Computed values

| Formula | Symmetry | Case | Method | Result |
|---|---|---|---|---|
| Na6LiAgS4 | C2/m | +2% biaxial strain in the (010) plane | HSE06@PBE | calculated VBM–CBM gap 3.34 eV |
| Li<sub>6</sub>AsPO<sub>8</sub> | P23 | - | r2SCAN | harmonic average of the effective mass of holes over crystal directions 1.948 m_0 |